Simulation summary

crystal	symmetry	system	method	result
Li2GeAs2	P21/c	-	r2SCAN	mh* (9° from c) 0.39 m0; hole effective mass at 9° from the normal to the bc plane 0.97 m0; hole mass along the b-axis 1.0 m0
C1 Cs1 N5	#14	-	r2SCAN	K/G 2.83; vl 3.08 km/s; vt 1.51 km/s; average elastic wave velocity vm 1.70 km/s; Debye temperature 199 K; minimum lattice thermal conductivity κ_min 0.53 W/(m K)
Eu4 O1 Sb2	#139	Mössbauer hyperfine parameters of 121Sb	r2SCAN+rVV10	Sb Mössbauer isomer shift with respect to InSb 1.68 mm/s; signed quadrupole coupling constant (QCC) of Sb 2.01 mm/s; Vzz(Sb) -4.58 ×10²¹ V/m²; asymmetry parameter of the electric field gradient at Sb 0.00
Hf₂Ni₂Si₃ (hafnium nickel silicide)	#63	-	r2SCAN	stiffness matrix element C44 99.7 GPa; stiffness matrix element C55 133 GPa; stiffness matrix element C66 93.8 GPa
Y-In-Ga compound Y₆In₅Ga	#65	-	r2SCAN	interband ε2 at 3 eV 11; interband ε2 at 5 eV 5.9
CaLaPd5Sb2	P4/mmm	-	r2SCAN	colour parameter L* 77; a* -2; b* (CIELAB color) 4; colour coordinate C* (CIELAB) 5
La5 N1 Si3	#140	-	r2SCAN	DOS at EF 0.62 per eV per atom
C16H16ClNO2	P-1	-	r2SCAN+rVV10	V/N 9.2 Å3/atom